anatase TiO2 with 2 Ti replaced by Si in a supercell of 8 formula units, one special quasirandom structure, stress-free, space group C2/m, axes of the ideal anatase cell ordered a ≤ b / PBEsol on r2SCAN+rVV10 geometries (remark: not checked against measurements) / ⟨Z*aa⟩ of O -2.81 e / avg. O Born effective charge (BEC, bb component) -2.87 e / mean O Born charge Z* parallel to the c axis -2.59 e
the reaction Mo(HN(CH3)2)(N(CH3)2)(NH)* → Mo(N(CH3)2)(NH)* + HN(CH3)2* on Mo/N-terminated β-Mo2N(001) / harmonic transition-state theory on r2SCAN+rVV10//rev-vdW-DF2 (remark: the same calculation in rev-vdW-DF2 missed its lab check on barriers; the barrier may be too low, as DFT didn't follow the whole path) / 200 °C forward rate constant, log10(k/s⁻¹) 3.6 / 300 °C forward rate constant, log10(k/s⁻¹) 5.5 / 400 °C forward rate constant, log10(k/s⁻¹) 6.9 / log10(k_rev/s⁻¹) at 300 °C, per site at unit coverages 2.8
Mn–La pair (neutral atoms, isolated), lowest electronic state found, relative to the separated-atom limit / scalar-relativistic Hartree-Fock (remark: not checked against measurements) / two-body interaction energy at 0.3 Å separation 8681.1 eV / two-body interaction energy at 0.35 Å separation 5855.2 eV / two-body interaction energy at 0.4 Å separation 4107.3 eV / two-body interaction energy at 0.45 Å separation 2923.7 eV / two-body interaction energy at 0.5 Å separation 2085.5 eV / two-body interaction energy at 0.6 Å separation 1126.4 eV
TiN(111) + 1 ML O (next-layer N sites) + 1/3 ML H (on O), reaction O-H* + butanal → O-(butanal·H)*, cell footprint 0.93 nm², gas pressure set to 10 Pa / transition-state theory on optB88-vdW//r2SCAN+rVV10 (remark: r2SCAN+rVV10 missed its lab check on sticking probabilities) / Ea(from adsorbed state, 250 °C) in the Arrhenius rate law 0.35 eV / log10 of the surface reaction rate constant relative to the adsorbed state, k in s⁻¹, T = 250 °C 8.2 / log10 of the backward rate constant (s⁻¹) at 250 °C 10.7 / log10 of the site-normalized forward reaction rate in s⁻¹ at 250 °C, treating the reaction as irreversible 2.4
Ni vacancy on Al/Ni-terminated D513 Ni2Al3(01-11), lowest-energy termination, no surface reconstruction / r²SCAN (remark: not checked against measurements; a lower path may exist; this ideal face wouldn't be stable in equilibrium) / hop-rate prefactor across [100] (Vineyard, harmonic approximation) 110 THz / magnitude of the imaginary frequency at the saddle point, across [100] 3.3 THz
perovskite-type SrTiO3 in which barium replaces 5 of the strontium atoms in 8 formula units, one quasirandom supercell, relaxed to zero stress, Cm, pseudocubic axes chosen so that a ≤ b ≤ c / r2SCAN+rVV10 (remark: not checked against measurements; omits the quantum motion that keeps real SrTiO3 non-polar; includes local shifts around the defects) / mean polar off-centring of titanium along the a axis 0.084 Å / b component of the average Ti polar displacement 0.085 Å / avg. Ti polar shift ∥ c 0.085 Å
initially bare Si0.5Ge0.5(100), with buckled dimers (p(2×2)), after adsorbing 4.9 HCl per nm², reaction HCl(g) → HCl(surface, split or whole), 1.23 nm² slab cell / rev-vdW-DF2//r2SCAN+rVV10 (remark: r2SCAN+rVV10 missed its lab check on metals; a rebuilt layer, which a real surface needn't reach; one random arrangement of the alloy) / mean ΔE_rxn from zero up to this coverage -1.75 eV / mean reaction energy between 3.3 nm⁻² and this coverage -0.88 eV
gaseous Ta(O)Me, name: methyloxotantalum / ωB97M-V//ωB97X-D3(BJ) / Ta 5d character of the excess-electron orbital in the relaxed anion 80 % / Ta 6s character of the excess-electron orbital in the relaxed anion 12 % / weight of the relaxed anion's excess-electron orbital outside the span of the occupied free-atom shells 5 % / √⟨r²⟩ of the excess-electron orbital at the anion's equilibrium structure 1.6 Å
a-InGaZnO4 (cooling rate 3 K/ps), O atom (neighbours Ga at 1.82 Å (which has 3 O), Ga at 1.85 Å (4 O), In at 2.35 Å (5 O); 2.39 Å from the defect) at an O vacancy holding one H (charge 0; as H on metal; the missing O was bonded to 2 In, 1 Ga and 1 Zn; nearest metals Zn at 1.9 Å, Ga at 1.9 Å, In at 2.0 Å, In at 2.4 Å and Zn at 3.2 Å) / LAK on r2SCAN geometries (remark: not checked against measurements; a learned potential made the glass; it may ionize in a larger cell; this form is never the stable one in HSE06) / ¹⁷O isotropic hfcc -28.5 MHz / smallest-magnitude ¹⁷O A-tensor principal component -18.4 MHz / ¹⁷O hyperfine coupling Ayy (intermediate-magnitude principal value) -18.6 MHz / largest-magnitude ¹⁷O A-tensor principal component -48.4 MHz
RuAl(110)/wz-AlN(0001)/RuAl(110) stack in short circuit, tFE = 8 cation layers, RuAl (CsCl type) strained to match the FE, single domain, abrupt metal/FE interfaces / LDA on r2SCAN+rVV10 geometries (remark: the same calculation in HSE06 missed its lab check; the electrode is strained by up to 6.2%; an electrode reconstructed) / EC − EF at the interface that the polarisation points away from 2.30 eV / Φn (P pointing toward the interface) 2.58 eV / EF − EV at the interface that the polarisation points away from 2.03 eV / depth of the valence-band maximum below the electrode Fermi level (P toward the interface) 1.75 eV
alpha-quartz SiO2, N incorporated on the O sublattice (N_O), total spin moment of 1 μB in the 0 charge state and 0 μB in the -1 charge state / r2SCAN + one-dimensional multiphonon theory with HSE06 coupling (remark: other routes probably dominate; such values missed their lab check badly, and real capture can be far faster) / electron capture cross-section σn at 300 K via direct multiphonon emission, defect charge q = 0 before capture 2.8e-23 cm²
baddeleyite-type HfO2, Zr-H pair (Zr_Hf–H_i), charge -1, C1 symmetry, local vibrational mode: the 2nd highest of 3 / RPBE at r2SCAN's lattice / harmonic frequency 1370 cm^-1
Al(CH3)2ClF on Al/Ir-terminated IrAl(110) / rev-vdW-DF2 (remark: some starts fell apart, so it may be short-lived) / nearest surface Ir distance from adsorbate Al 2.54 Å / d_min(Al_ads-Al_surf) 2.84 Å / nearest surface Ir distance from adsorbate C 2.24 Å / nearest surface Al distance from adsorbate Cl 2.64 Å / d_max(Al-C) within the adsorbate 2.46 Å / length of the Al–Cl bond in the adsorbed state 2.23 Å
Pca2₁ Hf0.5Zr0.5O2 with 18.8% La on cation sites, compensated by vacancies on 4.69% of O sites, mechanically free, single Hf13Zr13La6O61 SQS, monodomain, long axis as 1, polarization as 3, sign of P taken from the fluorite reference / DFT-LDA (remark: not checked against measurements) / piezoelectric stress coefficient e31 -0.16 C m⁻² / piezoelectric stress coefficient e32 -0.31 C m⁻² / piezoelectric stress coefficient e15 0.12 C m⁻² / piezoelectric stress coefficient e24 0.76 C m⁻²
gas-phase dissociation Ti(OEt) → Ti + OEt / r2SCAN-D4//ωB97X-D3(BJ) (remark: not checked against measurements; a ground state's spin is unsure; a structure keeps a stray imaginary mode) / dissociation energy at 0 K 4.51 eV
aqueous [Ga(C7H6N2)(H2O)5]³⁺, octahedral, singlet, ligand bound by 1 ring N, protonated at ring N; ligand, in any protonation state: benzimidazole / ωB97M-V/SMD//B3LYP-D4 with 12 explicit outer waters / net IAO charge on the outer-sphere waters 0.88 e
amorphous In-Zn oxide (In:Zn = 1:5), Zn atom (bonded to 4 O; 3.11 Å from the defect) at interstitial H (charge +1; as a hydroxyl; nearest metals Zn at 2.4 Å, In at 2.8 Å, Zn at 2.8 Å, Zn at 2.8 Å and In at 2.9 Å) / LAK on r2SCAN geometries (remark: such values missed their lab check; a learned potential made the glass; includes a lasting rearrangement of the glass) / ⁶⁷Zn quadrupolar coupling constant C_Q 23.6 MHz
heavily aluminum-doped 3C-SiC (F-43m, doping concentration 1.5×10²¹ cm⁻³, 3.12% C-site substitution), periodic dopants in the neutral charge state, lattice vectors of the r2SCAN-relaxed undoped host, spin-orbit effects omitted / LAK on r2SCAN geometries (remark: not checked against measurements) / total magnetic moment per dopant 1 μB / magnetic moment of the aluminum atom 0.15 μB / magnetic moment on the nearest neighbors of Al 0.20 μB
short-circuited Pt/o-Hf0.5Zr0.5O2/Pt heterostructure (polar Pca2_1 phase, all layers (111)-oriented), 6 cation planes thick, ordered alloy, fcc Pt strained to fit the film, abrupt single-domain model, polarization counted from cubic fluorite, polarized from bottom to top, with one O vacancy just under cation plane 2 from the bottom (by its place in the cubic fluorite), on a site that is threefold in the bulk, one per 45 Å², neutral cell, planes counted from the interface that the polarization points away from / r2SCAN+rVV10 (remark: not checked against measurements; an electrode reconstructed; the defect is spread over several sites) / layer-resolved density of states at EF for cation layer 1 0.049 per eV per cation / layer-resolved density of states at EF for cation layer 2 0.0024 per eV per cation / layer-resolved density of states at EF for cation layer 3 9.9e-05 per eV per cation / layer-resolved density of states at EF for cation layer 4 0.00016 per eV per cation / layer-resolved density of states at EF for cation layer 5 0.0029 per eV per cation / layer-resolved density of states at EF for cation layer 6 0.044 per eV per cation
the gas-phase dissociation SiF3(NH3) → SiF3 + NH3 / CCSD(T)//ωB97X-D3(BJ) (remark: not checked against measurements) / dissociation energy at 0 K 0.39 eV
interstitial H near the interface of amorphous ZrO2 on amorphous Al2O3, 2.7 Å into the amorphous Al2O3 from interface 1, bonded to 1 O at charge +1, bonded to 1 Al at charge -1 / r²SCAN (remark: one site in one model; the same calculation in HSE06 missed its lab check) / U_eff = E(q+1) + E(q−1) − 2E(q) at q = 0 -3.09 eV
β-Si3N4(0001) with 6.0 NH2 and 6.0 NH per nm², band of the antisymmetric N-H stretch of weakly hydrogen-bonded NH2 bonded to Si (the higher in wavenumber of 2 such; one mode per cell) at the reacting site after the step Mo(CO)6 → Mo(CO)5* + CO, 1.5 nm² cell / GGA-PBEsol (remark: the product may have lower forms) / bond length averaged over the stretching bonds 1.020 Å
a regular O atom near the interface of amorphous HfO2 on amorphous InGaZn4O7, 5.4 Å into the amorphous HfO2 from interface 1, total charge +1, reaction: O-H → H on another O, sought towards the channel's middle / r2SCAN + harmonic transition-state theory (remark: one path at one site in one model; only H's modes are counted, with one too many at the saddle; no tunnelling; not checked against measurements) / reverse-rate isotope ratio, H over D, at T = 125 °C 2.5 / reverse-rate isotope ratio, H over D, at T = 400 °C 1.7
Cu2O(100) with 5.6 bridging OH per nm² (a model of copper's native oxide), reaction OH* + H2 → H* + H2O, 1.43 nm² cell, gas at 10 Pa / transition-state theory on r2SCAN+rVV10 (remark: this method missed its lab check on barriers) / log10(r_net / s⁻¹) per site at 150 °C, competing reactions neglected -8.4 / log10(r_net / s⁻¹) per site at 250 °C, competing reactions neglected -6.2 / log10(r_net / s⁻¹) per site at 350 °C, competing reactions neglected -4.7 / log10(r_net / s⁻¹) per site at 450 °C, competing reactions neglected -3.6